anatase titanium dioxide, Fe atom occupying a Ti lattice site, charge +2, spin 2, about Cs symmetry, nucleus: Ti with 6 O at 1.89 to 2.03 Å, 3.02 Å from the atom with the most spin by PBEsol on HSE06 geometries (remark: not checked against measurements; a lower, rearranged state exists; the sign means little, as η is near 1) -> quadrupole coupling eQVzz/h of ⁴⁷Ti -7.53 MHz
diamond cubic silicon, Ti in an interstitial position, charge +1, spin 3/2, about Td symmetry, nucleus: Ti with 10 Si at 2.47 to 2.77 Å, part of the defect and with the most spin by PBEsol on HSE06 geometries (remark: not checked against measurements) -> quadrupole coupling eQVzz/h of ⁴⁷Ti 0.00 MHz
beta-silicon nitride, Ti atom occupying a Si lattice site, charge -1, spin 1/2, about Cs symmetry, nucleus: Ti with 4 N at 1.93 to 1.99 Å, part of the defect and with the most spin by r2SCAN on HSE06 geometries (remark: not checked against measurements) -> quadrupole coupling eQVzz/h of ⁴⁷Ti 36.1 MHz
tetragonal SrTiO3 [I4/mcm], Cu on Ti's site, charge -1, spin 1, about C1 symmetry, nucleus: Ti with 6 O at 1.87 to 2.04 Å, 3.85 Å from the atom with the most spin, mean of 3 alike by DD-PBE0 on HSE06 geometries (remark: not checked against measurements; some of the distortion may be the host's own) -> quadrupole coupling eQVzz/h of ⁴⁷Ti 3.45 MHz
monoclinic zirconia [P21/c, #14], Ti atom occupying a Zr lattice site, charge +2, spin 1, about C1 symmetry, nucleus: Ti with 7 O at 1.89 to 2.17 Å, part of the defect, 2.11 Å from the atom with the most spin by r2SCAN on HSE06 geometries (remark: not checked against measurements; a lower, rearranged state exists) -> quadrupole coupling eQVzz/h of ⁴⁷Ti -21.0 MHz